First-principles data

1. Co3Ni3Sn2 (Pm): PBEsol average DOS within approximately ±0.2 eV of the Fermi level 1.302 states/eV per atom, spin polarisation near the Fermi level -59.92 %, largest atomic spin magnetic moment 1.198 Bohr magnetons
2. Rh3Ru5 (I-4m2): PBEsol average DOS within approximately ±0.2 eV of the Fermi level 1.012 states/eV per atom
3. LaAu2Li2 (I4/mmm), -0.8% biaxial strain in the (001) plane: TM average DOS within approximately ±0.2 eV of the Fermi level 0.471 states/eV per atom, E_strain 0.853 meV atom⁻¹, average in-plane normal stress (+ tensile, − compressive) -0.710 GPa
4. rock salt cadmium telluride (Fm-3m), +1.5% biaxial strain in the (110) plane, other dimensions held: r2SCAN average DOS within approximately ±0.2 eV of the Fermi level 0.429 states/eV per atom, average v_F 4.887 10⁵ m/s, E_strain 3.903 meV atom⁻¹, average in-plane normal stress (+ tensile, − compressive) 1.696 GPa
5. Zr2W2N3 (C2/m): MVS average DOS within approximately ±0.2 eV of the Fermi level 0.235 states/eV per atom
6. Ru2Co5Ni3 (P3m1): r2SCAN average DOS within approximately ±0.2 eV of the Fermi level 1.017 states/eV per atom, spin polarisation near the Fermi level -28.42 %, largest atomic spin magnetic moment 1.989 Bohr magnetons
7. Fe2Ir4Cu3 (C2/m): r2SCAN average DOS within approximately ±0.2 eV of the Fermi level 0.894 states/eV per atom, spin polarisation near the Fermi level 17.71 %, largest atomic spin magnetic moment 3.009 Bohr magnetons
8. auricupride (AuCu3): WC average DOS within approximately ±0.2 eV of the Fermi level 0.281 states/eV per atom, Voigt–Reuss–Hill shear modulus 52.65 GPa, isotropic Young's modulus in the Voigt–Reuss–Hill (VRH) scheme 142.9 GPa, elastic constant C11 202.4 GPa, elastic constant C12 148.2 GPa, elastic constant C44 82.02 GPa; vs experiment: C11 = 190.7 GPa (single crystal), C12 = 138.3 GPa (single crystal), C44 = 68 GPa (L1_2, single crystal, 298 K); AuCu3 (fcc, Fm-3m): Young's modulus = 114.74 GPa (polycrystal)
9. Zr2IrRu3 (R-3m): HSEsol (remark: doubtful: the average over energy may be far from the value at the Fermi level itself, and can even change the other way) average DOS within approximately ±0.2 eV of the Fermi level 0.605 states/eV per atom
10. TaPt (Pm-3m): PBEsol average DOS within approximately ±0.2 eV of the Fermi level 1.347 states/eV per atom, average v_F 4.566 10⁵ m/s
11. K2Cu2CrTe4 (C2/m): PBEsol average DOS within approximately ±0.2 eV of the Fermi level 0.297 states/eV per atom, spin polarisation near the Fermi level 15.69 %, largest atomic spin magnetic moment 3.038 Bohr magnetons
12. V3Co2Pt (P4/mmm), on the lattice of V3Rh2Pt: HSE06 average DOS within approximately ±0.2 eV of the Fermi level 0.843 states/eV per atom, Voigt–Reuss–Hill shear modulus 51.37 GPa, isotropic Young's modulus in the Voigt–Reuss–Hill (VRH) scheme 139.5 GPa, elastic constant C11 286.2 GPa, elastic constant C12 118.9 GPa, elastic constant C13 92.70 GPa
13. WCo3Si5 (I-4m2), +1.6% biaxial strain in the (001) plane, other dimensions held: r2SCAN average DOS within approximately ±0.2 eV of the Fermi level 0.268 states/eV per atom, E_strain 9.417 meV atom⁻¹, average in-plane normal stress (+ tensile, − compressive) 6.972 GPa
14. Ti3STe5 (P3m1), on the lattice of Hf3STe5: LDA average DOS within approximately ±0.2 eV of the Fermi level 0.572 states/eV per atom
15. SrCa3Rh2Ag2N2 (Fmmm): TPSS average DOS within approximately ±0.2 eV of the Fermi level 0.410 states/eV per atom
16. Fe3Cu (Pm-3m): PBEsol average DOS within approximately ±0.2 eV of the Fermi level 1.006 states/eV per atom, average v_F 2.881 10⁵ m/s, spin polarisation near the Fermi level 14.31 %, largest atomic spin magnetic moment 1.988 Bohr magnetons
17. NbAu2Zn (Fm-3m), on the lattice of NbRh2Zn: LDA average DOS within approximately ±0.2 eV of the Fermi level 0.534 states/eV per atom, average v_F 4.889 10⁵ m/s
18. Ni2In-type MnFeGe (P63/mmc): LAK average DOS within approximately ±0.2 eV of the Fermi level 0.694 states/eV per atom, spin polarisation near the Fermi level -48.35 %, largest atomic spin magnetic moment 3.652 Bohr magnetons
19. ZrNi4Sb (F-43m), -1.2% biaxial strain in the (001) plane: SOGGA average DOS within approximately ±0.2 eV of the Fermi level 0.642 states/eV per atom, spin polarisation near the Fermi level -31.99 %, largest atomic spin magnetic moment 0.242 Bohr magnetons
20. Ta2Nb2CN3 (Cm), -3% uniaxial strain along [100]: r2SCAN average DOS within approximately ±0.2 eV of the Fermi level 0.307 states/eV per atom, E_strain 17.13 meV atom⁻¹, uniaxial stress (tension positive) -17.01 GPa
21. Y4PSb3 (Cmmm): SCAN+rVV10 average DOS within approximately ±0.2 eV of the Fermi level 0.118 states/eV per atom
22. TaSe2 (tantalum diselenide) (R3m), at 6 GPa: vdW-DF3-opt2 average DOS within approximately ±0.2 eV of the Fermi level 0.776 states/eV per atom, average v_F 2.927 10⁵ m/s
23. CoCd (P6/mmm), spins parallel: r2SCAN average DOS within approximately ±0.2 eV of the Fermi level 0.653 states/eV per atom, spin polarisation near the Fermi level -53.85 %, largest atomic spin magnetic moment 1.607 Bohr magnetons
24. Li2CdMg (F-43m): r2SCAN average DOS within approximately ±0.2 eV of the Fermi level 0.352 states/eV per atom, average v_F 10.03 10⁵ m/s
25. Ge7Si2C (R3m), at 12 GPa: WC average DOS within approximately ±0.2 eV of the Fermi level 0.102 states/eV per atom
26. Sc5HfLi4 (P4/mmm), on the lattice of Sc5HfCu4: MGGAC average DOS within approximately ±0.2 eV of the Fermi level 1.120 states/eV per atom
27. CuTi2Sb3 (P-4m2), +3.6% shear strain between [100] and [001]: PBEsol average DOS within approximately ±0.2 eV of the Fermi level 0.766 states/eV per atom, E_strain 3.944 meV atom⁻¹, shearing stress (τ) 1.829 GPa
28. Ru3Co2Rh3 (Pmm2), at 2.5 GPa: PBEsol average DOS within approximately ±0.2 eV of the Fermi level 1.230 states/eV per atom, spin polarisation near the Fermi level 3.10 %, largest atomic spin magnetic moment 1.203 Bohr magnetons
29. SrVF6 (Fm-3m), on the lattice of SrMoF6: LDA average DOS within approximately ±0.2 eV of the Fermi level 1.001 states/eV per atom, spin polarisation near the Fermi level 100 %, largest atomic spin magnetic moment 0.764 Bohr magnetons
30. NaZnSb (P4/nmm), -1.5% biaxial strain in the (001) plane: LDA average DOS within approximately ±0.2 eV of the Fermi level 0.112 states/eV per atom, E_strain 2.497 meV atom⁻¹, average in-plane normal stress (+ tensile, − compressive) -1.275 GPa
31. Pt3S2Se2Te2 (P3m1): PBEsol+SOC average DOS within approximately ±0.2 eV of the Fermi level 0.383 states/eV per atom
32. SnSiTe3 (P-31m), +1.5% biaxial strain in the (0001) plane: rev-vdW-DF2 average DOS within approximately ±0.2 eV of the Fermi level 0.448 states/eV per atom, E_strain 2.645 meV atom⁻¹, average in-plane normal stress (+ tensile, − compressive) 0.946 GPa